Computed values

Formula & Symmetry & System & Functional & Remark & Result \\
\hline
NaLiNb2O6 & R3 & +0.75% shear strain between [0001] and [11-20] & DFT-PBEsol & - & hole conductivity effective mass (directional harmonic mean) 2.646 m_0; energy difference ΔE with respect to the unstrained lattice 0.093 meV per atom; tangential stress 0.344 GPa \\
O9Pb3Ti2Zr & Cmmm & - & mBJ & doubtful & hole conductivity effective mass (directional harmonic mean) 0.610 m_0 \\
GeLi4O10SiZr2 & P-4m2 & - & DFT-PBE & doubtful & hole conductivity effective mass (directional harmonic mean) 1.633 m_0 \\
Cd2ClI3 & R-3m & +1.6% biaxial strain in the (0001) plane, other dimensions held & PBE+D3(BJ) & doubtful & hole conductivity effective mass (directional harmonic mean) 0.713 m_0 \\